Compound; Case; Functional; Remark; Result
gas-phase reaction of Co(CH₂CHCH₂)(CO)₂ with Si₂H₆ giving the oxidative-addition product Co(CH₂CHCH₂)(SiH₃)₂(CO)₂; -; transition-state theory with Eckart tunneling on r2SCAN-D4//ωB97X-D3(BJ); "the same calculation in ωB97M-V missed its lab check on rates; may be far slower at low pressure"; "log10 of the rate constant in cm³ molecule⁻¹ s⁻¹ (100 °C, high-pressure limit) -18.6; log10 of the rate constant in cm³ molecule⁻¹ s⁻¹ (200 °C, high-pressure limit) -17.8; log10 of the rate constant in cm³ molecule⁻¹ s⁻¹ (300 °C, high-pressure limit) -17.2; log10 of the rate constant in cm³ molecule⁻¹ s⁻¹ (400 °C, high-pressure limit) -16.8"
amorphous In-Ga-Zn oxide (In:Ga:Zn = 2:3:1); "In atom (bonded to 6 O; 2.54 Å from the defect) at interstitial H (charge -1; as a hydroxyl; nearest metals Ga at 2.5 Å, In at 2.5 Å, Ga at 2.6 Å, Ga at 3.0 Å and Ga at 3.0 Å)"; r²SCAN; "not checked against measurements; a learned potential made the glass; it may ionize in a larger cell; metals trap two of the electrons, and in HSE06 such forms are almost never as stable as charge +1; without the cell's charged background, about 0.2 eV higher per unit of positive charge; with the core hole its sign may differ"; "initial-state In 1s binding-energy shift (relative to its element's mean in the defect-free film) 0.35 eV; initial-state In 1s binding-energy shift (relative to the same atom without the defect) 0.08 eV"
otherwise adsorbate-free Si(001) 2×1 surface with one As atom in the subsurface directly under the adsorption site; reaction Cl* + H* → HCl(g) (recombinative desorption) at neighbouring atoms of two dimers in one row (Si-Cl and Si-H), 2.36 nm² slab cell; RPBE//r2SCAN+rVV10; "r2SCAN+rVV10 missed its lab check on barriers; no saddle was found"; activation barrier 2.28 eV
a-Al₂O₃ (7.2 OH/nm²); reaction O-H* + Hf(MeCp)2Me2 → O-Hf(MeCp)2Me* + CH4 (Hf(MeCp)2Me2 = dimethylbis(methylcyclopentadienyl)hafnium), supercell area 2.22 nm², p_gas = 10 Pa; transition-state theory on rev-vdW-DF2//r2SCAN+rVV10; "this method missed its lab check on sticking probabilities; includes a surface proton's move; one patch of a glass that a learned potential made; the slab has a lower form"; "Arrhenius activation energy of the reaction from the adsorbed state (250 °C) 0.22 eV; log10 of the rate constant of the reaction from the adsorbed state in s⁻¹ (250 °C) 8.9"
clean W(110) vs. a-Si₃N₄ bearing 4.3 NH₂/nm² and 4.3 NH/nm²; "initial uptake of bis(ethylbenzene)molybdenum after the inhibitor aniline (100 Pa; a layer with a one-molecule gap in each cell wherever it stays), 10 Pa precursor partial pressure"; transition-state theory on r2SCAN+rVV10 (no better than guessing on published processes); "this method missed its lab check on sticking probabilities; first steps on ideal surfaces, not a film's selectivity; one patch of a glass that a learned potential made; the slab has a lower form; this approach missed its lab check on selectivity; uptake on Si3N4 is rough; uptake on W(110) may be too high"; "log10 of the uptake rate on W(110) over that on Si3N4 (150 °C) 18.2; log10 of the uptake rate on W(110) over that on Si3N4 (250 °C) 16.1; log10 of the uptake rate on W(110) over that on Si3N4 (350 °C) 14.6"
low-cristobalite SiO₂(101) (single-silanol coverage: 4.9 nm⁻²); band of the C-H stretch of CH bonded to two C and Ru (4 modes per cell) at the reacting site after the step O-H* + Ru(EtCp)(dmpd) → O-Ru(EtCp)* + Hdmpd (dmpd = 2,4-dimethylpentadienyl), lateral cell size 1.6 nm²; rev-vdW-DF2; "not checked against measurements; the product may have lower forms"; infrared intensity (per cell, field normal to the surface) 3.0 km/mol
cyclo[CH(CH₂CH₃)CH₂CH₂CH₂CH₂](ads) on Ni(111); -; RPBE//rev-vdW-DF2; the same calculation in rev-vdW-DF2 missed its lab check; "adsorption energy (negative if bound) 0.43 eV; formation energy (against CH4(g) and H2(g)) 6.10 eV"
an isolated pair of neutral Sn and Re atoms; lowest electronic state found, relative to the separate atoms; scalar-relativistic ωB97M-V; "not checked against measurements; lacks spin-orbit coupling, which matters here"; "interaction energy (1.1 Å apart) 186.4 eV; interaction energy (1.2 Å apart) 122.1 eV; interaction energy (1.3 Å apart) 80.49 eV; interaction energy (1.4 Å apart) 53.54 eV; interaction energy (1.5 Å apart) 35.47 eV; interaction energy (1.6 Å apart) 23.40 eV"
free pair of neutral magnesium and chlorine atoms; energies in the center-of-mass system, collision at zero impact parameter, lowest state found; scalar-relativistic Hartree-Fock; not checked against measurements; "distance of closest approach (at 1 eV) 1.669 Å; distance of closest approach (at 3 eV) 1.589 Å; distance of closest approach (at 10 eV) 1.421 Å; distance of closest approach (at 30 eV) 1.184 Å; distance of closest approach (at 100 eV) 0.851 Å; distance of closest approach (at 300 eV) 0.611 Å"
gas-phase bond fission of NbCl₄ yielding NbCl₃ + Cl; -; PBE0-D3(BJ)//ωB97X-D3(BJ); not checked against measurements; bond dissociation energy at 0 K 4.12 eV
pristine W(110); "reaction [C5H14NSi]* + Hf(NMe2)4 → NMe2* + [C5H14NSi]Hf(NMe2)3* (Hf(NMe2)4 = tetrakis(dimethylamido)hafnium) at a full inhibitor layer of (dimethylamino)trimethylsilane (bound by SiMe3(NMe2) → SiC5H14N* + ½ H2; 2.0 per nm²), lateral cell area: 1.48 nm²"; optB88-vdW//r2SCAN+rVV10; not checked against measurements; "transition-state energy (relative to the separated reactants) 1.67 eV; activation barrier (from the adsorbed state) 2.56 eV; reaction energy (from the separated reactants to the adsorbed products) 0.10 eV"
amorphous InGaZnO₄ cooled from the melt at 270 K/ps; "O atom (bonded to 1 Ga and 2 Zn; 3.45 Å from the defect) at an O vacancy holding one H (charge +1; as H on metal; the missing O was bonded to 1 Ga and 3 Zn; nearest metals Ga at 1.8 Å, Zn at 2.1 Å, Zn at 2.3 Å, Zn at 2.8 Å and Zn at 2.9 Å)"; r²SCAN; "such values missed their lab check; a learned potential made the glass"; "quadrupole coupling C_Q of ¹⁷O 3.89 MHz; field-gradient asymmetry η 0.59"